First-principles data

Compound; Symmetry; System; Method; Quadrupole coupling eQVzz/h of ⁹¹Zr [MHz]; Field-gradient asymmetry η; Net spin on the atom (in its Voronoi cell) [electrons]; Net p spin on the atom (in its PAW sphere) [electrons]; Net d spin on the atom (in its PAW sphere) [electrons]
monoclinic ZrO2; P21/c; Ga on Zr's site next to a vacancy of O, charge +2, spin 1/2, on the O site with 3 Zr at a mean 2.09 Å, about C1 symmetry, nucleus: Zr with 7 O at 2.04 to 2.28 Å, 4.7 Å from the atom with the most spin; DFT-HSE06; -29.8; 0.13; 0.002; 0.001; 0.001